Formula & Symmetry & Method & Theoretical onset above band gap [eV] & Onset of direct absorption at 10 per μm [eV] & Direct absorption at 589 nm [per μm] & Efficiency of an ideal solar cell 0.5 μm thick by direct absorption [%] \\
\hline
monoclinic strontium calcium telluride Sr5CaTe6 & C2/m, No. 12 & r²SCAN shifted to the HSE06 gap + SOC & 0.84 & 3.30 & 0.00 & 3.5 \\
trigonal InRhTeO6 & P-31c, No. 163 & r²SCAN shifted to the HSE06 gap & 0.78 & 3.77 & 0.00 & 4.1 \\